[HSE06] MoAs₂ (C2/m, no. 12), molybdenum-site selenium, substituted fraction x = 1/12: substitutional energy = 3.96 eV
[LDA] CdS (R3m, no. 160), (112̄0) surface, 6.2-Å-thick slab: ionization energy = 6.11 eV; vs expt.: CdS (P63mc): ionisation energy = 7.21 eV